Calculated properties

SCAN predicts that lithium lanthanum ruthenium oxide (LiLaRu2O6) (P4/mmm, #123) has a N(E) within ~0.2 eV of EF of 0.639 states/eV per atom.